Computed values

compound, symmetry, theory, modulus of rigidity [GPa], Young's modulus [GPa]
Hg2CdTe2S, Cmc21, r2SCAN+rVV10, 14, 37
BaAg2O2, "I41/amd, no. 141", r²SCAN, 21, 57